Simulation summary

h-boron nitride (space group #194), boron-site magnesium neighboring a nitrogen vacancy (Mg<sub>B</sub>–V<sub>N</sub>), at the measured lattice, charge 0, atom: B with 2 N at 1.42 to 1.46 Å, 1.4 Å from the defect; HSE06 ΔSCF on r2SCAN geometries (remark: such values missed their lab check, which had only other elements); change in boron 1s binding energy from its perfect-crystal value 0.11 eV
α-gallium nitride, gallium-site boron neighboring the nitrogen self-interstitial (B<sub>Ga</sub>–N<sub>i</sub>), charge +3, atom: B with 3 N at 1.45 to 1.47 Å, part of the defect; PBEsol ΔSCF on r2SCAN geometries (remark: such values missed their lab check, which had only other elements); B 1s core-level shift with respect to B_Ga in the 0 charge state 0.73 eV